Calculated properties

Within RS-DDH, tetragonal LiBS₂ in I-42d, tetragonal is found to have a calculated band gap of 3.7 eV.
Within HSE06, tetragonal CaWO₄ in I4₁/a, tetragonal (12 GPa) is found to have a calculated band gap of 5.8 eV.